Al₃NP₂ (space group P3m1) was studied in DFT (PBEsol), where its VRH shear modulus G equals 47.08 GPa, its Young's modulus E in the Hill approximation equals 122.5 GPa, its C11 equals 161.2 GPa, its C12 equals 68.47 GPa, its C13 equals 59.49 GPa and its C33 equals 232.1 GPa. Ru₃TaTi₂ (space group Cmmm) (shear strain of +2.25% between the [001] and [100] directions) was studied in PET-OMAD-S (machine-learned potential), where its strain energy equals 2.164 meV atom⁻¹ and its σ_shear equals 2.081 GPa. A sheet of Tl4O3 (-1% biaxial strain in its plane) was studied in PET-MAD-S 1.6 (machine-learned potential), where its strain energy equals 0.401 meV atom⁻¹ and its mean normal membrane stress (tension positive) equals -0.406 N/m. Within DFT (PBEsol), CdGePbS₄ (space group I-4) (biaxial ε_∥ = +1.2%, (001) plane) is found to have a lattice strain Δd/d_0 of the (001) planes of -2.300 %. Within HSE06@PBE, a two-dimensional structure of GeSb₂Se₄ (remark: doubtful) is found to have an electron affinity (EA) of 4.58 eV. Within r2SCAN+rVV10, Ba₂BiO₆Ta (space group Amm2) (remark: doubtful) is found to have a m_e* of 4.41 m₀. Within DFT (PBEsol), GeNiPt (space group Pm) (uniaxial strain ∥ [001]: +2%) is found to have an a-axis lattice constant of 6.308 angstrom, a b-axis length of 3.411 angstrom, a cell parameter along the c axis of 6.509 angstrom, a density of 13.28 g cm⁻³, a mean nearest-neighbour distance of 2.386 angstrom and a shortest Pt–X distance (X in the first shell) of 2.422 angstrom. CoEr₂S₄ (space group Fd-3m) was studied in DFT (PBE), where its average volume per atom equals 22.8 Å^3/atom. Within rVV10, GeSb₄SnTe₈ (space group R-3m) (remark: without LO-TO splitting) is found to have a highest Γ-point phonon frequency of 156 cm-1. Within DFT (PBEsol), AlGaHfMoO8 (space group Cm) (-1.2% biaxial strain in the (010) plane) (remark: doubtful) is found to have a m_e* of 1.49 m₀. ordered InP₀.₅Sb₀.₅ (space group P4/mmm) was studied in SevenNet-0 (machine-learned potential), where its average volume per atom equals 25.0 Å^3/atom. AlLa₂MnO₆ (space group P4/mmm) was studied in PET-OMat-S (machine-learned potential) (remark: without LO-TO splitting), where its highest Γ-point phonon frequency equals 679 cm-1.